Computed values

- (010)-oriented La3MoO7 surface (#19), O-terminated, with O (out of 3 O), a half-occupied layer of La2Mo2, 2 O (out of 3 O), La4O6, O, 3 O and La2Mo2 beneath: r2SCAN+U height of occupied surface states above the valence-band maximum (VBM) 0.11 eV, isotropic surface stress f (tensile positive) 0.9 N/m
- (10-10)-oriented CsK2Sc(PO4)2 surface (#164), terminated by K (out of KPO), with O, PO (out of KPO) and 2 O beneath: r²SCAN height of occupied surface states above the valence-band maximum (VBM) 0.43 eV, isotropic surface stress f (tensile positive) 0.9 N/m
- Al5O6(BO3) (Cmc21), (110) surface, ending in O (out of AlO2) over AlO (out of AlO2) and Al: r²SCAN height of occupied surface states above the valence-band maximum (VBM) 1.74 eV, depth of empty surface states below the conduction band minimum 0.59 eV, isotropic surface stress f (tensile positive) 0.2 N/m
- CuMg2GaS4 (I-42m), (001) surface, ending in half a plane of Mg over 2 S: r²SCAN height of occupied surface states above the valence-band maximum (VBM) 0.37 eV, isotropic surface stress f (tensile positive) -1.4 N/m